Computed values

- indium gallium oxide (amorphous, 2 In per 1 Ga), O atom (bonded to 3 Ga; 3.50 Å from the defect) at interstitial H (charge +1; as a hydroxyl; nearest metals In at 2.4 Å, In at 2.4 Å, In at 3.0 Å, Ga at 3.1 Å and Ga at 3.1 Å): LAK on r²SCAN geometries (remark: such values missed their lab check; a learned potential made the glass) ¹⁷O quadrupolar coupling constant C_Q 6.61 MHz
- the reaction CH3OH* → CH3O* + H* on Mo(110) precovered with 4.5 N(CH3)2 per nm², 1.12 nm² cell: harmonic transition-state theory on r²SCAN+rVV10//rev-vdW-DF2 (remark: the same calculation in rev-vdW-DF2 missed its lab check on clean surfaces' barriers; the layer rearranges into a higher form than its reference, and a lower one may exist; any barrier to entering the layer is left out) common logarithm of the reaction probability per surface collision from the gas phase at 300 °C, layer blocking not included -1.5
- fluorinated bixbyite Y2O3(111) surface (3.1 bridging F/nm²), C atom (in C3H9Si; bonded to 3 H and Si; C-Si 1.87 Å; one of 2 alike) of reacted SiMe3Cl (split into C3H9Si (on O) and Cl (on Y)), 0.52 nm⁻² coverage: r²SCAN+rVV10 (remark: other products may be lower) min. C-H bond distance 1.09 angstrom, longest C-H bond distance 1.10 angstrom, height along the surface normal, measured from the adsorbate-free slab's topmost heavy atom 2.2 angstrom
- a-In–Ga–Zn–O with cation ratio In:Ga:Zn = 5:1:6, Zn atom (with a share of the trapped electrons; neighbours O at 1.92, 2.04 and 2.36 Å; nearest metal Zn at 2.43 Å; 1.55 Å from the defect) at an O vacancy with one H 2.4 Å away (charge -1; as H on metal; the missing O was bonded to 1 In and 2 Zn; the metals nearest to the vacant site are Zn at 1.5 Å, Zn at 1.6 Å, In at 2.4 Å, Zn at 2.8 Å and Zn at 2.9 Å): HSE06 ΔSCF on r²SCAN geometries (remark: not checked against measurements; a learned potential made the glass; it may ionize in a larger cell; metals trap two of the electrons, and in HSE06 such forms are almost never as stable as charge +1; without the cell's charged background, about 0.2 eV higher per unit of positive charge) Zn 2p chemical shift in binding energy, referenced to the average of all Zn sites in the defect-free film -0.12 eV
- the gas-phase abstraction Rh(EtCp)(CO)2 + NH2 → Rh(cyclo[C(CHCH3)CHCHCHCH])(CO)2 + NH3: transition-state theory with Eckart tunneling on PW6B95-D3(BJ)//ωB97X-D3(BJ) (remark: not checked against measurements) log10(k∞/cm³ molecule⁻¹ s⁻¹) at 100 °C -14.5, log10(k∞/cm³ molecule⁻¹ s⁻¹) at 200 °C -14.2, log10(k∞/cm³ molecule⁻¹ s⁻¹) at 300 °C -13.9, log10(k∞/cm³ molecule⁻¹ s⁻¹) at 400 °C -13.7
- near-interfacial O_i defect in an a-HfO2/a-In2O3 stack, 1.4 Å from interface 1 in a-In2O3, coordinated by 2 In and 1 O in the +2 charge state and by 4 In in the -2 charge state: HISS (remark: one site in one model; shallow levels aren't counted; includes a wider rearrangement of the stack; the defect moves or rebonds away from this site; its depth differs with its charge) preferred charge state for a Fermi level at the valence band top of amorphous In2O3 2 e, stable charge state with the Fermi level at the conduction band minimum of a-In2O3 -2 e
- SnS2 (No. 164), cleavage on the (10-10) plane, 1T polytype, split across a 1.06 Å interplanar gap, sulfur exposed on both sides: r²SCAN+rVV10 decohesion stress at 1.05 Å opening without atomic relaxation 8.26 GPa, decohesion stress at 1.4 Å opening without atomic relaxation 5.32 GPa, decohesion stress at 1.9 Å opening without atomic relaxation 2.90 GPa, decohesion stress at 2.6 Å opening without atomic relaxation 1.42 GPa, decohesion stress at 3.6 Å opening without atomic relaxation 0.55 GPa
- freestanding anatase (I41/amd) TiO2 (101) slab with 6 cation layers, 2×1 lateral cell (39 Å²), no adsorbates, 1 substitutional Al at Ti sites and 1 H_i, dopants in cation layer 1 from the surface: one-shot HSE06 on r²SCAN+rVV10 orbitals and geometries (remark: the same calculation in r2SCAN+rVV10 missed its lab check) energy of segregation from the centre of the film (negative if exothermic) -0.469 eV per Al
- gaseous [IrCl(cod)]2, cod: 1,5-cyclooctadiene: PBE0-D3(BJ) Ir-Cl bond distance, center to ligand 2.387 angstrom, shortest Ir-C bond length (center to ligand) 2.081 angstrom, max. Ir-C bond length (central atom to ligand) 2.094 angstrom, interatomic distance between the two central atoms 2.929 angstrom
- Ga7AlAs8 (No. 216), scandium-for-aluminum substitution (Sc(Al)), ordered phase of the alloy, optimal growth conditions for incorporation, chemical potentials of -3.19 eV (Sc) and -1.25 eV (Al) relative to their elemental references: r²SCAN with HSE06 band edges (remark: not checked against measurements) formation energy in the 0 charge state with the Fermi level at the valence band maximum 1.64 eV, defect formation energy E^f for a mid-gap Fermi level 1.64 eV
- reaction IrCp(CO)2* → IrCp(CO)* + CO* on Ir(211) precovered with 7.7 CO per nm², lateral cell area: 1.82 nm²: harmonic transition-state theory on rev-vdW-DF2 (remark: this method missed its lab check on clean surfaces' barriers; may be too fast, as any rise to the separated fragments isn't counted) common logarithm of the reaction probability per surface collision from the gas phase at 300 °C, layer blocking not included 0.0
- diamond cubic Si (Fd-3m), Be on Si's site, charge -1, spin 1/2, about Cs symmetry, nucleus: Si with 4 Si at 2.36 to 2.37 Å, 3.91 Å from the atom with the most spin: HSE06 (remark: probably depends on the cell's size; the isotropic part lacks core polarization) weakest principal silicon-29 hyperfine coupling -2.41 MHz, middle principal silicon-29 HFC value by magnitude -2.57 MHz, ²⁹Si principal hyperfine coupling constant of largest magnitude -14.5 MHz
- AlN, calcium-for-aluminum substitution (Ca(Al)), charge 0, spin 1/2, about Cs symmetry, nucleus: Al with 4 N at 1.88 to 1.90 Å, 3.28 Å from the atom with the most spin, mean of 2 alike: HSE06 (remark: the isotropic part lacks core polarization) ²⁷Al isotropic hyperfine coupling constant 0.33 MHz, b(²⁷Al) = (A∥ − A_iso)/2 0.51 MHz
- a-SiO2 with 4.1 surface OH sites per nm², gain peak (mostly the symmetric C-H stretch of CH3 bonded to C) in the infrared difference spectrum (after less before, reacting groups only, field normal to the surface, 20 cm-1 line width) of the step O-H* + SiMe3(NEt2) → O-SiMe2(NEt2)* + CH4, A_cell = 1.5 nm²: r²SCAN+rVV10 (remark: such values missed their lab check in r2SCAN+rVV10; one small patch, and a learned potential made the glass; the product may have lower forms) harmonic vibrational wavenumber ν̃ 3025 cm-1
- reaction Co(iPr-dad)2* → Co(iPr-dad)* + iPr-dad* on Co/Si-terminated CoSi(100) precovered with 5.1 Cl per nm², 1.56 nm² cell, iPr-dad: 1,4-diisopropyl-1,4-diazabutadiene: r²SCAN+rVV10//rev-vdW-DF2 (remark: the same calculation in rev-vdW-DF2 missed its lab check on clean surfaces' barriers; the energy of spin polarization is rev-vdW-DF2's; the barrier may be far too high, as the path may not begin at the reactant's lowest pose; the surface itself rearranges; the layer rearranges into a higher form than its reference, and a lower one may exist; a lower path may have been missed; DFT didn't follow the whole path; the slab's lower magnetic state isn't used; may be off by tenths of an eV, from the treatment of spin) barrier height from the adsorbed reactant to the transition state 2.69 eV
- 3C-SiC (F-43m), Au on Si's site, 3C polytype, charge -2, spin 1/2, about Cs symmetry, nucleus: Au with 4 C at 2.14 to 2.15 Å, part of the defect, 2.14 Å from the atom with the most spin: HSE06 (remark: transition-metal guests' couplings missed their lab check; the orbital term is left out, and may be large) A(¹⁹⁷Au) principal value (smallest in magnitude) -24.4 MHz, intermediate-magnitude principal value of the ¹⁹⁷Au hyperfine tensor -82.8 MHz, largest-magnitude principal value of the ¹⁹⁷Au hyperfine tensor -91.4 MHz, ¹⁹⁷Au isotropic hyperfine constant, core-polarization contribution -23.2 MHz